At the DFT (r2SCAN) level, Mg5ZnGe3O12 (P1, No. 1) shows a V/N of 13.3 A^3/atom.